First-principles data

LAK on r2SCAN geometries gives an In atom (bonded to 6 O; 3.79 Å from the defect) at an O vacancy (charge +2; the missing O was bonded to 2 Ga and 1 Zn; nearest metals Ga at 2.5 Å, Ga at 2.9 Å, Zn at 3.0 Å, Ga at 3.6 Å and In at 3.8 Å) in low-density amorphous structure of InGaZnO4 at 4.75 grams per cubic centimetre (remark: such values missed their lab check, which had only other elements; a learned potential made the glass) a quadrupole coupling C_Q of ¹¹⁵In of -173 MHz.